Computed values

[r²SCAN on r²SCAN+rVV10 geometries] Cu(100) (clean surface), intact adsorbed AsH3, coverage = 0.99/nm2: work function with the adsorbate present = 3.99 eV